First-principles data

Within r2SCAN on r2SCAN+rVV10 geometries, a surface Ti atom (bonded to 5 N, and to O of the adsorbate; 0.2 Å above the adsorbate-free surface's top heavy atom) beside the adsorbed product of the step H2O → OH* + H* (H2O dissociates at a bond to H) on clean TiN(100) (coverage 0.86 × 10¹⁴ cm⁻²) (remark: the product may have lower forms) is found to have a ground-state q$_{Bader}$(Ti) of 2.03 e and a final-state partial charge on Ti from Bader analysis, including the charge of the core hole of 1.68 e.

Within r2SCAN on r2SCAN+rVV10 geometries, a surface Ti atom (bonded to 9 Ti, and to 2 O of the adsorbate; 0.2 Å above the adsorbate-free surface's top heavy atom; one of 2 alike) beside reacted RuO4 (split into ORu (on Ti) and 3 × O (on Ti)) on bare Ti(0001) (coverage 0.84 per nm²) (remark: other products may be lower) is found to have a ground-state q$_{Bader}$(Ti) of 0.93 e, a final-state partial charge on Ti from Bader analysis, including the charge of the core hole of 0.40 e and an initial-state Ti 2p3/2 CLS range over like atoms (max − min) of 0.08 eV.